Computed values

| formula | symmetry | system | method | remark | result |
|---|---|---|---|---|---|
| Ti5Si3 | P63/mcm | Mg on Si's site | DFT-r2SCAN | not checked against measurements | dissolution energy of Mg with elemental bulk Mg and Si as reference states 3.62 eV |
| MoN | Pnma, no. 62 | He$_\text{i}$ center, most stable site, He next to 4 N and 3 Mo, He taken from He gas | r2SCAN+rVV10 on rescaled r2SCAN geometries | not checked against measurements; the defect's cell may have distorted, which slightly raises its energy | E$_{sol}$ (no ZPE) 4.22 eV; energy of dissolution (r2SCAN ZPVE included) 4.38 eV |